First-principles data

compound & symmetry & theory & result \\
\hline
K$_{5}$O$_{2}$I & #63 & r2SCAN+rVV10 & shortest K–O bond length 2.53 angstrom; shortest K–I bond length 3.39 angstrom \\
Y$_{3}$Zn$_{3}$Sn$_{2}$ & #63 & r²SCAN & Zn–Zn nearest-neighbor distance 2.53 angstrom; shortest Zn–Sn bond length 2.70 angstrom; shortest Y–Zn bond length 3.02 angstrom \\
Fe$_{5}$Co$_{2}$Ni$_{3}$ & #12 & r²SCAN & shortest Fe–Ni bond length 2.38 angstrom; shortest Fe–Co bond length 2.43 angstrom \\
Pb$_{2}$CuPuO$_{8}$ & #12 & r²SCAN & shortest Pu–O bond length 1.83 angstrom; shortest Cu–O bond length 1.88 angstrom; shortest Pb–O bond length 2.14 angstrom \\
Ba2SrPt2 & C2/m & r²SCAN & Pt–Pt nearest-neighbor distance 2.92 angstrom; shortest Ba–Pt bond length 3.11 angstrom; shortest Sr–Pt bond length 3.18 angstrom \\
Bi$_{2}$MnSe$_{4}$ & #12 & r2SCAN+rVV10 & shortest Mn–Se bond length 2.71 angstrom; shortest Bi–Se bond length 2.83 angstrom \\
Ba8In2Al & Immm & r²SCAN & Ba–Ba nearest-neighbor distance 3.55 angstrom; shortest Ba–In bond length 3.66 angstrom; shortest Ba–Al bond length 3.75 angstrom \\
PdAg$_{2}$Au$_{3}$ & #70 & r²SCAN & shortest Ag–Au bond length 2.87 angstrom; Au–Au nearest-neighbor distance 2.88 angstrom; shortest Pd–Au bond length 2.88 angstrom \\
Cs$_{2}$AgPdBr$_{5}$ & #123 & r2SCAN+rVV10 & shortest Pd–Br bond length 2.46 angstrom; shortest Ag–Br bond length 2.59 angstrom; shortest Cs–Br bond length 3.74 angstrom \\
CuGa$_{5}$Te$_{8}$ & #111 & r2SCAN+rVV10 & shortest Cu–Te bond length 2.56 angstrom; shortest Ga–Te bond length 2.61 angstrom \\
Rb$_{2}$Na$_{2}$IrO$_{4}$ & #14 & r²SCAN & shortest Ir–O bond length 1.91 angstrom; shortest Na–O bond length 2.31 angstrom; shortest Rb–O bond length 2.77 angstrom \\
CsRbCaH$_{4}$ & #107 & r²SCAN & shortest Ca–H bond length 2.27 angstrom; shortest Cs–H bond length 3.03 angstrom; shortest Rb–H bond length 3.08 angstrom \\
NiTh(PO$_{4}$)$_{2}$ & #164 & r2SCAN+U & shortest P–O bond length 1.53 angstrom; shortest Ni–O bond length 2.04 angstrom; shortest Th–O bond length 2.44 angstrom \\
Tl$_{3}$Bi$_{2}$I$_{9}$ & #14 & r2SCAN+rVV10 & shortest Bi–I bond length 2.95 angstrom; shortest Tl–I bond length 3.45 angstrom \\
NdTiGe & #129 & r²SCAN & shortest Ti–Ge bond length 2.73 angstrom; shortest Nd–Ge bond length 3.08 angstrom \\
RbGdP4O12 & P21/c & r²SCAN & shortest P–O bond length 1.49 angstrom; shortest Gd–O bond length 2.32 angstrom; shortest Rb–O bond length 2.90 angstrom \\